Simulation summary

- NbWGe2Si2(0 1 0) surface (Cm), 9.8 Å slab: GGA-PBEsol ⟨d_NN⟩ 2.601 angstrom, film thickness (nucleus to nucleus) 8.303 angstrom, shortest nearest-neighbor distance 2.518 angstrom
- 3R-molybdenum diselenide, free-standing 2D crystal, 4-layer-thick film: rev-vdW-DF2 ⟨d_NN⟩ 2.539 angstrom, z_max − z_min of the atomic positions 22.86 angstrom, mean interlayer distance 6.502 angstrom
- FeCoPt2 (Pmmm), (110) surface, 4.3 Å film: GGA-PBEsol ⟨d_NN⟩ 2.522 angstrom, film thickness (nucleus to nucleus) 2.177 angstrom, shortest nearest-neighbor distance 2.472 angstrom
- LiRh (P-6m2), (11-20) surface, 3.9 Å film: GGA-PBEsol ⟨d_NN⟩ 2.556 angstrom, film thickness (nucleus to nucleus) 3.080 angstrom, shortest nearest-neighbor distance 2.400 angstrom
- ε-gallium selenide, free-standing 2D crystal, 2-layer-thick film: PBE+D3(BJ) ⟨d_NN⟩ 2.461 angstrom, z_max − z_min of the atomic positions 12.76 angstrom, mean interlayer distance 7.949 angstrom
- zirconia (ZrO2) (Pca2_1), (1 0 0) slab, 5.3 Å slab: GGA-PBEsol (remark: doubtful: the cells may differ in a second way, such as a distortion that only some of them made, so their differences needn't come from the stated change) ⟨d_NN⟩ 1.999 angstrom, shortest nearest-neighbor distance 1.994 angstrom
- Sb2SSeTe (P21/m), (010) surface, 6.1 Å film: GGA-PBEsol ⟨d_NN⟩ 2.602 angstrom, film thickness (nucleus to nucleus) 4.164 angstrom, shortest nearest-neighbor distance 2.422 angstrom
- PbSnSSe(11-20) surface (R3m), 4.2 Å slab: GGA-PBEsol ⟨d_NN⟩ 2.665 angstrom, film thickness (nucleus to nucleus) 2.097 angstrom, shortest nearest-neighbor distance 2.605 angstrom
- MnP-type palladium monosilicide(0 0 1) surface (Pnma), 6.2 Å slab: GGA-PBE ⟨d_NN⟩ 2.434 angstrom, film thickness (nucleus to nucleus) 4.985 angstrom, shortest nearest-neighbor distance 2.429 angstrom
- InCo(1 1 0) surface (Pm-3m), 4.3 Å slab: GGA-PBEsol ⟨d_NN⟩ 2.632 angstrom, film thickness (nucleus to nucleus) 2.821 angstrom, shortest nearest-neighbor distance 2.625 angstrom
- cobalt trifluoride (CoF3) (R-3c), (10-10) slab, 7.4 Å slab: GGA-PBE (remark: not the ground state) ⟨d_NN⟩ 1.828 angstrom, film thickness (nucleus to nucleus) 8.304 angstrom, shortest nearest-neighbor distance 1.733 angstrom
- CsCl-type thallium iodide(1 1 0) surface (Pm-3m), 8.9 Å slab: r²SCAN ⟨d_NN⟩ 3.600 angstrom, film thickness (nucleus to nucleus) 5.942 angstrom, shortest nearest-neighbor distance 3.548 angstrom